Calculated properties

| Compound | Space group | Method | Result |
|---|---|---|---|
| rhombohedral Fe1 La2 Ru3 | R-3m | r2SCAN | field gradient Vzz (La) 5.07 ×10²¹ V/m²; field gradient's asymmetry (La) 0.00; quadrupole coupling size (La) 25.2 MHz; highest NQR line (La) 5.41 MHz; field gradient Vzz (Fe) -6.01 ×10²¹ V/m²; field gradient's asymmetry (Fe) 0.00 |
| tetragonal Co1 Mg1 Sn4 | P4/mmm | r2SCAN | field gradient Vzz (Mg) -0.97 ×10²¹ V/m²; field gradient's asymmetry (Mg) 0.00; quadrupole coupling size (Mg) 4.66 MHz; highest NQR line (Mg) 1.40 MHz; field gradient Vzz (Co) -0.09 ×10²¹ V/m²; field gradient's asymmetry (Co) 0.00 |
| monoclinic As6 Ir1 Ni1 | C2/m | r2SCAN | field gradient Vzz (Ni) 1.90 ×10²¹ V/m²; field gradient's asymmetry (Ni) 0.78; quadrupole coupling size (Ni) 7.43 MHz; highest NQR line (Ni) 4.08 MHz |
| cubic Ru4 Sc1 Y1 | F-43m | r2SCAN | field gradient Vzz (Y) 0.00 ×10²¹ V/m²; field gradient Vzz (Sc) 0.00 ×10²¹ V/m²; field gradient Vzz (Ru) -1.81 ×10²¹ V/m²; field gradient's asymmetry (Ru) 0.00; quadrupole coupling size (Ru) 20.1 MHz; highest NQR line (Ru) 6.04 MHz |
| hexagonal Cu3 Pd2 Y1 | P6/mmm | r2SCAN | field gradient Vzz (Y) 11.5 ×10²¹ V/m²; field gradient's asymmetry (Y) 0.00; field gradient Vzz (Pd) -5.69 ×10²¹ V/m²; field gradient's asymmetry (Pd) 0.00; quadrupole coupling size (Pd) 90.9 MHz; highest NQR line (Pd) 27.3 MHz |
| TiSnSe3 | P21/m | r2SCAN+rVV10 | field gradient Vzz (Ti) -1.14 ×10²¹ V/m²; field gradient's asymmetry (Ti) 0.12; quadrupole coupling size (Ti) 6.78 MHz; highest NQR line (Ti) 1.45 MHz; field gradient Vzz (Sn) 7.36 ×10²¹ V/m²; field gradient's asymmetry (Sn) 0.88 |
| ScH2Cl3 | P63/mmc | r2SCAN+rVV10 | field gradient Vzz (Sc) -1.76 ×10²¹ V/m²; field gradient's asymmetry (Sc) 0.00; quadrupole coupling size (Sc) 9.38 MHz; highest NQR line (Sc) 2.01 MHz; field gradient Vzz (H) 3.26 ×10²¹ V/m²; field gradient's asymmetry (H) 0.00 |
| tetragonal Ac1 H1 Ru1 Si1 | P4/nmm | r2SCAN | field gradient Vzz (Si) 1.55 ×10²¹ V/m²; field gradient's asymmetry (Si) 0.00; field gradient Vzz (H) 0.00 ×10²¹ V/m² |
| tetragonal Ge2 La1 Mg1 Mn1 | I-4m2 | r2SCAN | field gradient Vzz (La) 1.58 ×10²¹ V/m²; field gradient's asymmetry (La) 0.00; quadrupole coupling size (La) 7.88 MHz; highest NQR line (La) 1.69 MHz; field gradient Vzz (Mg) -0.12 ×10²¹ V/m²; field gradient's asymmetry (Mg) 0.00 |
| C10H6Cd2Cl4CuN4O4 | C2/c | r2SCAN+rVV10 | field gradient Vzz (Cu) -11.5 ×10²¹ V/m²; field gradient's asymmetry (Cu) 0.24; quadrupole coupling size (Cu) 61.0 MHz; highest NQR line (Cu) 30.8 MHz; field gradient Vzz (Cd) 2.73 ×10²¹ V/m²; field gradient's asymmetry (Cd) 0.61 |
| monoclinic Co2 La8 N1 | C2/m | r2SCAN | field gradient Vzz (Co) -5.15 ×10²¹ V/m²; field gradient's asymmetry (Co) 0.55; quadrupole coupling size (Co) 52.3 MHz; highest NQR line (Co) 10.9 MHz; field gradient Vzz (N) 0.75 ×10²¹ V/m²; field gradient's asymmetry (N) 0.12 |
| orthorhombic La1 Rb1 Se3 Zn1 | Cmcm | r2SCAN+rVV10 | field gradient Vzz (Rb) 0.31 ×10²¹ V/m²; field gradient's asymmetry (Rb) 0.90; quadrupole coupling size (Rb) 1.01 MHz; highest NQR line (Rb) 0.570 MHz; field gradient Vzz (La) 5.98 ×10²¹ V/m²; field gradient's asymmetry (La) 0.14 |